formula, theory, segregation energy from the bulk [eV], shift of the electron barrier [eV]
"As for Si in plane 3 (site 4, with 4 Si as neighbours) at a contact of amorphous Ti0.50Si0.50 on Si, sample 26", HSE06 + spin-orbit coupling, -0.409, -0.250